First-principles data

[HSE12] Co₃Zr₂Si₄(110) slab (space group No. 64), 9.6 Å film: density of states within about 0.2 eV of the Fermi level = 0.316 states/eV per atom